Calculated properties

Sb substituted for one N atom 0.8 Å below the N-terminated ε-TaN(10-11) surface, Sb relaxes off the site
functional: rev-vdW-DF2
height of Sb above the clean surface's top atoms: 1.16 Å
displacement of Sb from the lattice site: 2.02 Å
distance from Sb to the nearest N: 2.63 Å
distance from Sb to the nearest Ta: 2.81 Å
Bader charge of Sb: -0.37 e
largest displacement of a host atom: 0.18 Å